First-principles data

formula, symmetry, method, result
Ti3Sb, I4/mcm, r2SCAN, bulk modulus 113 GPa
YTa3Se6, P6322, r²SCAN shifted to the HSE06 gap with spin–orbit coupling, refractive index at 589 nm (across c) 4.49; refractive index at 589 nm (along c) 3.46